Computed values

formula  symmetry  system  method  remark  ionization potential (IP) [eV]
ordered Hg0.5Zn0.5S0.5Se0.5(110) surface  P222_1, #17  12.2 Å film  AM05  -  5.53
Ba4PbAt4(001) surface  C2/m, #12  10.6 Å film  r2SCAN  -  3.27
RbAg3Se2(100) surface  C2/m, #12  15.0 Å film  r2SCAN  -  4.07
CsKS(100) surface  P4/nmm, #129  15.1 Å film  r2SCAN  -  3.04
BeCdSe2  Pmc21  (010) surface, 20.9 Å film  HSE06  -  5.92
ordered Hf0.8Zr0.2S1.6Te0.4  -  neutral antisite Zr on the Hf sublattice (5-fold site) in a sheet, 30-atom cell  r2SCAN  -  5.36
Sc2Te3(010) surface  C2/m, #12  18.2 Å film  r2SCAN  -  5.05
YScIn2N4(110) surface  P4mm, #99  9.4 Å film  r2SCAN  -  3.94
Na2Cu2ZrS4(010) surface  C2/m, #12  3.7 Å film  AM05  -  4.95
YbBr2(010) surface  Pnnm, #58  10.2 Å film  TASK  4f levels left out  7.93
KCO2H(100) surface  Cmcm, #63  11.7 Å film  PBEsol  -  6.80
LuYO4  Cm  (010) surface, 5.4 Å film  TM  -  3.76
Ta2Cr2O11  R-3m, #166  two-dimensional crystal, 1 layer  TM  -  8.35
AsP5  Cm, #8  two-dimensional crystal, 2 layers  r²SCAN+rVV10  doubtful  5.13
Ba2MgS2I2  I4/mmm  (100) surface, 9.9 Å film  WC  -  4.79
ordered Sn0.5Ge0.5Se0.5Te0.5(010) surface  R3m, #160  10.4 Å film  r²SCAN-L  -  4.50
BaCa2Br6(11-20) surface  P-31m, #162  3.7 Å film  WC  -  6.51
double perovskite Ca2ScSbO6(010) surface  -  11.3 Å film  PBEsol  -  6.21
ordered PtS0.75Se1.25  -  two-dimensional crystal  HSE06  doubtful  6.11
Mg2SeTe  P3m1  (11-20) surface, 6.6 Å film  HSE06  -  6.35
HfZr2S3Se3  -  two-dimensional crystal  HSEsol  doubtful  6.42
ordered Sc0.5Ga0.25Al0.25N(010) surface  C2/m, #12  4.6 Å film  r2SCAN  -  3.93
MnGeO3(001) surface  C2/c, #15  10.3 Å film  LDA  not the ground state  4.88
ordered In0.5Al0.5P0.5As0.5(010) surface  Pmm2, #25  10.2 Å film  LDA  -  5.14